DFT results

Within DFT (LDA), a (112̄0) slab of rhombohedral Ni₂Cu₄Al intermetallic [R3m] (6.4 Å film) is found to have a workfunction of 4.56 eV.

Within DFT-HSE06, a (112̄0) slab of trigonal CoPtCu₄ intermetallic [P3̄m1] (7.8 Å film) is found to have a workfunction of 4.37 eV.

Within DFT-HSE06, the (001) surface of ZrGe [Pnma] (5.4 Å film) is found to have a workfunction of 4.03 eV.

Within DFT-r2SCAN, the (001) surface of Zr2O [P42/mnm] (9.8 Å film) is found to have a workfunction of 3.30 eV.